With HSE06, we obtain for N_O+H near the a-SiO2/a-InGaZnO4 interface (model 2) (at a depth of 1.5 Å in amorphous InGaZnO4 from interface 1) (remark: one site in one model; the passivant doesn't stay bonded at the defect; a nearby site is lower; a lower state of another sort isn't counted; includes a wider rearrangement of the stack; an unsure charge correction; its depth differs with its charge; not checked against measurements) a binding energy (positive if bound) relative to interstitial H 5.0 Å into the amorphous InGaZnO4, Fermi level at mid-gap of amorphous InGaZnO4 of 0.73 eV.